Computed values

With r2SCAN meta-GGA, we obtain for TmIr₃Ge₇ (R3̄c) (wavelength: 920, thickness: 10) (remark: only rough, in a semimetal) an ωp,mid/ωp,max (principal values) of 1.

With r2SCAN meta-GGA, we obtain for Hf₅C₄N (C2/m) an ωp,mid/ωp,max (principal values) of 1, a planar-surface αs of 56 %, a daylight transmittance at a film thickness of 200 nm of 0.00 %, a plasmonic quality factor −ε1/ε2 at 555 nm of 0.00, an optical reflectance for 555 nm light of 38 % and a polarization-dependent reflectance difference (555 nm) of 0 points.

Calculations on MgRh6As4 (P-6m2) with r2SCAN meta-GGA yield an ωp,mid/ωp,max (principal values) of 0.95, a planar-surface αs of 48 %, a daylight transmittance at a film thickness of 10 nm of 25 %, a plasmonic quality factor −ε1/ε2 at 633 nm of 0.00, an optical reflectance for 633 nm light of 47 % and a polarization-dependent reflectance difference (633 nm) of 3 points.

With r2SCAN meta-GGA, we obtain for LiNb₁₀O₁₈ (P2₁/c) an ωp,mid/ωp,max (principal values) of 0.83, a planar-surface αs of 71 %, a daylight transmittance at a film thickness of 10 nm of 50 %, a plasmonic quality factor −ε1/ε2 at 633 nm of 0.00, an optical reflectance for 633 nm light of 30 % and a polarization-dependent reflectance difference (633 nm) of 8 points.

Calculations on Ta₅W (C2/m) with r2SCAN+rVV10 yield an ωp,mid/ωp,max (principal values) of 0.95, a planar-surface αs of 34 %, a daylight transmittance at a film thickness of 10 nm of 33 %, a plasmonic quality factor −ε1/ε2 at 1064 nm of 2.66, an optical reflectance for 1064 nm light of 90 % and a polarization-dependent reflectance difference (1064 nm) of 2 points.

With r2SCAN meta-GGA, we obtain for Pd₆Au₅Ge (Immm) an ωp,mid/ωp,max (principal values) of 0.91, a planar-surface αs of 36 %, a daylight transmittance at a film thickness of 10 nm of 28 %, a plasmonic quality factor −ε1/ε2 at 633 nm of 0.48, an optical reflectance for 633 nm light of 63 % and a polarization-dependent reflectance difference (633 nm) of 4 points.

With r2SCAN+rVV10, we obtain for In₃Se (R3̄m) an ωp,mid/ωp,max (principal values) of 1, a planar-surface αs of 33 %, a daylight transmittance at a film thickness of 10 nm of 16 %, a plasmonic quality factor −ε1/ε2 at 633 nm of 0.36, an optical reflectance for 633 nm light of 65 % and a polarization-dependent reflectance difference (633 nm) of 3 points.

Calculations on Mn₆AlSi (P4/mmm) with r2SCAN meta-GGA yield an ωp,mid/ωp,max (principal values) of 1, a planar-surface αs of 46 %, a daylight transmittance at a film thickness of 10 nm of 21 %, a plasmonic quality factor −ε1/ε2 at 633 nm of 0.00, an optical reflectance for 633 nm light of 53 % and a polarization-dependent reflectance difference (633 nm) of 5 points.

Calculations on Sc4GeS2 (R-3m) with r2SCAN+rVV10 yield an ωp,mid/ωp,max (principal values) of 1, a planar-surface αs of 52 %, a daylight transmittance at a film thickness of 10 nm of 37 %, a plasmonic quality factor −ε1/ε2 at 633 nm of 0.05, an optical reflectance for 633 nm light of 50 % and a polarization-dependent reflectance difference (633 nm) of 5 points.

With r2SCAN+rVV10, we obtain for ZrCu2Zn3 (P6/mmm) an ωp,mid/ωp,max (principal values) of 0.74, a planar-surface αs of 39 %, a daylight transmittance at a film thickness of 10 nm of 33 %, a plasmonic quality factor −ε1/ε2 at 633 nm of 0.49, an optical reflectance for 633 nm light of 60 % and a polarization-dependent reflectance difference (633 nm) of 4 points.

With r2SCAN+rVV10, we obtain for Hf₃ZrN (Cm) an ωp,mid/ωp,max (principal values) of 0.62, a planar-surface αs of 45 %, a daylight transmittance at a film thickness of 10 nm of 22 %, a plasmonic quality factor −ε1/ε2 at 1550 nm of 0.00, an optical reflectance for 1550 nm light of 60 % and a polarization-dependent reflectance difference (1550 nm) of 13 points.

With r2SCAN meta-GGA, we obtain for Nb2Mo2C3 (C2/m) an ωp,mid/ωp,max (principal values) of 0.99, a planar-surface αs of 41 %, a daylight transmittance at a film thickness of 10 nm of 17 %, a plasmonic quality factor −ε1/ε2 at 633 nm of 0.00, an optical reflectance for 633 nm light of 56 % and a polarization-dependent reflectance difference (633 nm) of 10 points.

Calculations on Ti₆Ga₂C (P4/mmm) with r2SCAN meta-GGA yield an ωp,mid/ωp,max (principal values) of 1, a planar-surface αs of 47 %, a daylight transmittance at a film thickness of 10 nm of 20 %, a plasmonic quality factor −ε1/ε2 at 633 nm of 0.00, an optical reflectance for 633 nm light of 51 % and a polarization-dependent reflectance difference (633 nm) of 0 points.

Calculations on Ni₉SiSb₂ (P3̄m1) with r2SCAN meta-GGA yield an ωp,mid/ωp,max (principal values) of 1, a planar-surface αs of 39 %, a daylight transmittance at a film thickness of 10 nm of 24.8 %, a plasmonic quality factor −ε1/ε2 at 555 nm of 0.50, an optical reflectance for 555 nm light of 62 % and a polarization-dependent reflectance difference (555 nm) of 0 points.

Calculations on ordered LaTe₀.₇₅S₀.₂₅ (R3̄m) with r2SCAN meta-GGA yield an ωp,mid/ωp,max (principal values) of 1, a planar-surface αs of 51 %, a daylight transmittance at a film thickness of 10 nm of 71 %, a plasmonic quality factor −ε1/ε2 at 633 nm of 0.00, an optical reflectance for 633 nm light of 23 % and a polarization-dependent reflectance difference (633 nm) of 2 points.

Calculations on SrNi₂Ir₃ (P6/mmm) with r2SCAN meta-GGA yield an ωp,mid/ωp,max (principal values) of 1, a planar-surface αs of 29 %, a daylight transmittance at a film thickness of 10 nm of 14 %, a plasmonic quality factor −ε1/ε2 at 633 nm of 0.28, an optical reflectance for 633 nm light of 65 % and a polarization-dependent reflectance difference (633 nm) of 2 points.